Simulation summary

1. ordered RbKSe$_{0.5}$S$_{0.5}$ (space group Pmn2$_1$, orthorhombic): hybrid DFT (HSE06) average bond length from Se to its 9 closest atoms 3.462 angstrom